Calculated properties

1. rhombohedral Al6WO12 (space group R-3, rhombohedral): a learned potential, quasi-harmonic to first order, on a structure that the potential relaxed and DFT didn't MLIP-predicted c-axis CTE at room temperature 5.0 10⁻⁶/K
2. trigonal LiZnScN2 (space group P3m1, trigonal): a learned potential, quasi-harmonic to first order, on a structure that the potential relaxed and DFT didn't MLIP-predicted c-axis CTE at room temperature 9.9 10⁻⁶/K